According to ωB97M-V//ωB97X-D3(BJ), the bound product complex of Ni(acac)2 reacting with SiCl4 in the gas phase to Ni(acac)Cl and SiCl3OC(CH3)(CHC(CH3)(O)) (triplet; acac: acetylacetonate) (remark: not checked against measurements; a ground state's spin is unsure) has a relative enthalpy ΔH at 298 K (isolated reactants taken as zero) of -40.0 kJ mol⁻¹.

According to r2SCAN, a free-standing 2.96 nm thick (111) film of Ta (Im-3m) (31 atomic layers) (remark: not checked against measurements; magnetic here, unlike the bulk, perhaps spuriously) has a formation energy per atom relative to the parent bulk crystal at 0 K of 0.223 eV/atom and an effective surface energy γ_eff at 0 K (excess energy per nominal area) of 2.93 J m⁻².

According to RPBE ΔSCF on r2SCAN+rVV10 geometries, a C atom (bonded to 2 H, C and Al; one of 3 alike) of intact adsorbed AlEt3 on NH/TiN(111) (1 ML, bulk-continuation N sites) (coverage 1.08 per nm²) (remark: its lab check passed, but had no case like this; an idealized termination; the hole is probably overscreened in this small cell) has a C 1s binding energy (referenced to the Fermi level, calibrated to one measured line) of 283.78 eV.

According to HSE06, the Zr-C pair (Zr_Si–C_Si) in α-quartz SiO2 (P3_221) (charge +1, spin 1/2, about C1 symmetry, nucleus: Zr with 4 O at 1.90 to 2.07 Å, part of the defect, 2.98 Å from the atom with the most spin) has a quadrupolar coupling constant of ⁹¹Zr of 30.9 MHz, a η of 0.31 and a Voronoi atomic spin population ρ of -0.001 electrons.

According to PBEsol, the band of the antisymmetric C-F stretch of CF bonded to C and two F (the higher in wavenumber of 2 such; one mode per cell) at the reacting site after the step OH* + CF3COOH → O2CCF3* + H2O on HfO2(-111) (monoclinic, hydroxylated, terminal OH 2.3/nm², bridging OH 2.3/nm²) (1.3 nm² cell) (remark: such values missed their lab check in r2SCAN+rVV10; the product may have lower forms) has a harmonic wavenumber of 1192 cm-1.

According to HISS, P on C's site with added H near the interface of SiO2 on 4H-SiC(11-20) (2.1 Å into the 4H-SiC from interface 1) (remark: one site in one model; a metastable level in HSE06; its depth differs with its charge; the same calculation in HSE06 missed its lab check) has a +1/0 trap level above the valence band edge of 4H-SiC of 1.14 eV.

According to r2SCAN, an O atom (bonded to 1 Ga and 2 Zn; 3.46 Å from the defect) at interstitial H (charge +1; as a hydroxyl; nearest metals Ga at 2.5 Å, Zn at 2.6 Å, Zn at 2.7 Å, Ga at 2.8 Å and Zn at 3.0 Å) in a-GaZnO (Ga:Zn = 1:2) (remark: such values missed their lab check; a learned potential made the glass; includes a lasting rearrangement of the glass; the sign means little, as η is near 1) has a NQCC C_Q for ¹⁷O of 5.14 MHz and a quadrupole asymmetry parameter η of 0.94.

At the r2SCAN+rVV10 level, a loss peak (mostly the Ge-H stretch of GeH bonded to three Ge) in the infrared difference spectrum (after less before, reacting groups only, field normal to the surface, 20 cm-1 line width) of the step I* + H* → HI(g) (at facing atoms of two dimer rows (Ge-I and Ge-H)) on otherwise clean Ge(001)-(2×1) surface (2.6 nm² cell) (remark: not checked against measurements; the product may have lower forms) shows an IR int. loss (normalized per cell, height-matched single line) of 14 km/mol.

According to LDA, one monolayer of Ge2SSe in the SnS structure type, oriented with Ge,S above and Ge,Se below (in a form with the polar displacement along the diagonal, on its own relaxed lattice) (remark: not checked against measurements) has an energy measured from that of the polar phase of 13.51 meV per 4-atom cell.

At the r2SCAN on r2SCAN+rVV10 geometries level, a surface Ru atom (bonded to H and 9 Ru; 1.2 Å below the adsorbate-free surface's top heavy atom) beside intact adsorbed Pt(MeCp)Me3 on Ru(0001), with a quarter layer of O in hcp hollows (2×2) (coverage 0.99 per nm²) (remark: partly dissociated, with a bond stretched by over 18%) shows an initial-state Bader charge of Ru (no core hole) of 0.05 e and a final-state partial charge on Ru from Bader analysis, including the charge of the core hole of -0.23 e.

At the r2SCAN on r2SCAN+rVV10 geometries level, a surface Zr atom (bonded to 6 O, and to O of the adsorbate; 1.5 Å below the adsorbate-free surface's top heavy atom) beside intact adsorbed BuPO3H2 on hydroxylated (-111) surface of monoclinic ZrO2 with 4.5 bridging OH groups per nm² (coverage 0.75 per nm²) (remark: at best metastable, as a reacted form is lower) shows an initial-state Bader charge of Zr (no core hole) of 2.69 e and a final-state partial charge on Zr from Bader analysis, including the charge of the core hole of 2.76 e.

At the rev-vdW-DF2 level, atomically adsorbed chlorine on F-covered TaSi2(10-12) (Si-terminated, initial F coverage 15.7 per nm²) (1.53 nm² cell) (remark: the surface itself rearranges; the layer rearranges into a lower form than its reference; the search may have missed a lower arrangement of the layer; may include a further rebuilding of the surface) shows a net Bader charge of the adsorbate of -0.68 e, a ΔΦ_ads of 0.04 eV and a largest harmonic frequency of the adsorbed species of 329 cm-1.

At the HSE06 on r2SCAN geometries level, an In atom (neighbours O at 2.09, 2.11, 2.15, 2.17 and 2.34 Å; nearest metal Ga at 3.04 Å; 4.83 Å from the defect) at an O vacancy with two H 2.4 and 2.7 Å away (charge +1; as H2; the missing O was bonded to 1 In, 1 Ga and 1 Zn; the metals nearest to the vacant site are Ga at 2.0 Å, Zn at 2.0 Å, In at 2.9 Å, Ga at 3.1 Å and Ga at 3.2 Å) in amorphous In-Ga-Zn oxide (In:Ga:Zn = 1:2:1) (remark: not checked against measurements; a learned potential made the glass; this method's Ga and In couplings were 30 to 70% too small in two measured radicals; the isotropic part lacks core polarization; this form is never the stable one in HSE06) shows an A_iso(¹¹⁵In) of 107 MHz, a ¹¹⁵In hyperfine interaction along the principal axis of weakest coupling of 105 MHz, a second-strongest principal hyperfine coupling to the indium-115 nucleus of 106 MHz and an A_max(¹¹⁵In) (hyperfine principal value of largest magnitude) of 109 MHz.

At the PBEsol on HSE06 geometries level, a Re substitutional on Al (Re_Al) in wurtzite AlN (P6_3mc) (charge -1, spin 5/2, about C3v symmetry, nucleus: N with 4 Al at 1.89 to 1.90 Å, 3.26 Å from the atom with the most spin) shows an isotropic part of the nitrogen-14 hyperfine tensor of 1.79 MHz, a ¹⁴N dipolar HFCC A_dip (A∥ = A_iso + 2A_dip) of 0.28 MHz, a ¹⁴N quadrupole coupling constant e²qQ/h of -0.08 MHz and a Voronoi atomic spin population ρ of 0.028 electrons.

At the LAK on r2SCAN geometries level, an In atom (bonded to 6 O and 1 H; to 5 O without the defect; 2.39 Å from the defect) at an O vacancy with one H 4.2 Å away (charge -1; as H on metal; the missing O was bonded to 2 In and 1 Zn; the metals nearest to the vacant site are In at 1.6 Å, In at 1.8 Å, Zn at 2.2 Å, Zn at 2.6 Å and In at 3.4 Å) in underdense amorphous InGaZnO4 of density 5.24 g/cm³ (remark: such values missed their lab check, which had only other elements; a learned potential made the glass; metals trap two of the electrons, and in HSE06 such forms are almost never as stable as charge +1) shows a QCC C_Q for In-115 of -229 MHz.

At the r2SCAN level, an O atom (neighbours Zn at 1.96 Å (which has 4 O), In at 2.11 Å (5 O), In at 2.15 Å (4 O), In at 2.40 Å (5 O); 2.64 Å from the defect) at an O vacancy holding two H (charge 0; as two H on metals; the missing O was bonded to 3 In and 1 Zn; nearest metals In at 2.2 Å, Zn at 2.2 Å, In at 2.3 Å, In at 2.5 Å and Ga at 3.2 Å) in a-InGaZnO (In:Ga:Zn = 4:1:1) (remark: such values missed their lab check; a learned potential made the glass) shows a NQCC C_Q for ¹⁷O of 2.57 MHz and a quadrupole asymmetry parameter η of 0.60.

At the r2SCAN level, a Zn atom (bonded to 4 O; 2.56 Å from the defect) at an O vacancy holding two H (charge +2; as one H on metal and a hydroxyl; the missing O was bonded to 2 Ga and 1 Zn; nearest metals Ga at 1.8 Å, Ga at 1.9 Å, Zn at 2.6 Å, Ga at 2.9 Å and Ga at 3.7 Å) in a-InGaZnO (In:Ga:Zn = 1:4:1) (remark: not checked against measurements; a learned potential made the glass; without the cell's charged background, about 0.2 eV higher per unit of positive charge; with the core hole its sign may differ) shows an initial-state Zn 1s core-level shift (CLS) from the mean Zn binding energy in the defect-free film of 0.57 eV and a defect-induced initial-state shift in the Zn 1s binding energy of the same atom of 0.55 eV.

According to optB88-vdW//rev-vdW-DF2, WOF4 on Si-terminated tetragonal WSi2(112) with 12.9 preadsorbed O atoms per nm² (1.24 nm² cell) (remark: the same calculation in rev-vdW-DF2 missed its lab check on clean surfaces; the surface itself rearranges; it may split as it lands; may include a further rebuilding of the surface) has a surface binding energy of the adsorbate, E_b (negative if bound) of -0.75 eV and a shift in adsorption energy vs. the clean surface (positive if weaker) of -0.06 eV.

According to G0W0@ωB97X-D3(BJ)//ωB97X-D3(BJ), gaseous FeCp(OH) (name: (cyclopentadienyl)(hydroxo)iron) (remark: not checked against measurements) has an ionisation energy of occupied level 19, counted from the highest, degenerate levels grouped of 16.0 eV, an ionisation energy of occupied level 20, counted from the highest, degenerate levels grouped of 17.7 eV, an ionisation energy of occupied level 21, counted from the highest, degenerate levels grouped of 17.8 eV, an ionisation energy of occupied level 22, counted from the highest, degenerate levels grouped of 18.2 eV, an ionisation energy of occupied level 23, counted from the highest, degenerate levels grouped of 22.7 eV and an ionisation energy of occupied level 24, counted from the highest, degenerate levels grouped of 27.2 eV.

At the rev-vdW-DF2 level, CH2 adsorbed on Mo(110) precovered with 10.7 F per nm² (1.12 nm² cell) (remark: the layer rearranges into a higher form than its reference, and a lower one may exist; the layer has a lower arrangement that the search missed) shows a net Bader charge of the adsorbate of -0.69 e, a ΔΦ_ads of -0.09 eV and a largest harmonic frequency of the adsorbed species of 2948 cm-1.

At the harmonic transition-state theory on optB88-vdW//rev-vdW-DF2 level, the reaction Ni(tmeda)Cl2* + Si* → Ni(tmeda)Cl* + SiCl* on Ni/Si-terminated NiSi(111) precovered with 2.6 Si per nm² (1.54 nm² cell, tmeda: tetramethylethylenediamine) (remark: the same calculation in rev-vdW-DF2 missed its lab check on clean surfaces' barriers; an adsorbed state may be short-lived; may be too fast, as any rise to the separated fragments isn't counted; further bonds break past the saddle) shows a log10 of the forward rate constant in s⁻¹ at 200 °C, per site at unit coverages of 7.7, a log10 of the forward rate constant in s⁻¹ at 300 °C, per site at unit coverages of 8.6 and a log10 of the forward rate constant in s⁻¹ at 400 °C, per site at unit coverages of 9.2.

At the HSE06-D3//r2SCAN+rVV10 level, CO on GaN(0001) with 0.75 F per top Ga atom (coverage 0.95 per nm², intact) (remark: not checked against measurements; the slab has an unscreened polarization field) shows an adsorption energy, negative when adsorption is favourable of -0.93 eV.

At the r2SCAN-D4/SMD//B3LYP-D4 level, the aqueous cleavage of the Ge-H bond of Ge(SiH3)3-H (a cluster model of SiGe) by HF with H3O⁺ (3 further explicit waters, etchant at 1 mol/L, its parts already together, direct path with no adduct) (remark: this method missed its lab check; ωB97M-V's barriers for Ge and SiGe are far above those from measured etch rates) shows a Δ‡G at 25 °C (greatest increase from the reactants or any preceding local minimum) of 130.8 kJ mol⁻¹ and a lg(k/s⁻¹) per bond from Eyring theory at 25 °C and c(preassociated etchant) = 1 mol/L of -10.1.

According to r2SCAN, the Mn-for-Mo substitution at the coincidence interface of Si-terminated 3C-SiC(111) on tetragonal MoSi2(110) (one solute atom per 0.71 nm², matched at 4:9 surface cells, rotated by 0.1°, SiC strained by -2% and -2.3%) (remark: this method missed its lab check; an idealized interface, with no sites tried inside the SiC; includes a transfer of charge that parted faces wouldn't have) has a change in Griffith work of interfacial separation per solute atom (Rice-Wang, negative if embrittling), solute on the SiC fracture surface of 1.40 eV and a change in work of separation per unit area, solute on the SiC fracture surface of 0.32 J m⁻².